Computed values

According to r2SCAN, Ga4RhN5 (space group P-4m2) has a volume of 11.6 Å³ per atom.